DFT results

HSE06 under pressure (with r2SCAN's cells and pressures) gives scandium aluminum carbide (ScAl3C3) [P63/mmc] a least direct HSE06 gap's slope with the logarithm of the volume of 0.12 eV.